## amorphous Al2O3/amorphous In3GaZn2O8 heterostructure, O vacancy (charge +2; 2.1 Å into the amorphous Al2O3 from the interface; nearest its centre are Al at 2.2 Å, O at 2.4 Å and O at 2.5 Å) in a stack
PBEsol on HSE06 geometries results
remark: atoms' shifts narrowly missed their lab check; one small model of the interface; includes a wider rearrangement of the stack; atoms move off their sites
defect-induced initial-state O 1s core-level shift for one atom 3.2 Å from the defect center: -0.03 eV
defect-induced initial-state O 1s binding-energy shift for one atom 3.3 Å from the defect center (lower-valued of 2 site types at that distance): 0.11 eV
initial-state O 1s core-level shift (CLS) in binding energy due to the defect for a single atom at 3.3 Å from its centre (higher in value of 2 inequivalent sites there): 0.19 eV
defect-induced initial-state Al 2p core-level shift for one atom 3.4 Å from the defect center: 0.05 eV
defect-induced initial-state Ga 2p core-level shift for one atom 3.4 Å from the defect center: -0.04 eV

## orthorhombic Hf0.5Zr0.5O2(100) on amorphous Al2O3, O vacancy (charge +2; at the interface; nearest its centre are O at 1.2 Å, O at 2.2 Å and Hf at 2.2 Å) in a stack
PBEsol on HSE06 geometries results
remark: atoms' shifts narrowly missed their lab check; one small model of the interface; the alloy is an ordered stand-in
defect-induced initial-state O 1s core-level shift for one atom 3.2 Å from the defect center: 0.21 eV
defect-induced initial-state O 1s core-level shift for one atom 3.3 Å from the defect center: 0.36 eV
initial-state O 1s core-level shift (CLS) in binding energy due to the defect for a single atom at 3.5 Å from its centre (3rd highest in value of 3 inequivalent sites there): 0.17 eV
defect-induced initial-state O 1s binding-energy shift for one atom 3.5 Å from the defect center (2nd highest value among 3 site types at that distance): 0.40 eV
initial-state contribution to the defect-induced O 1s binding-energy shift ΔE_B of an individual atom 3.5 Å from the defect center (algebraically largest of 3 distinct shifts at that distance): 0.46 eV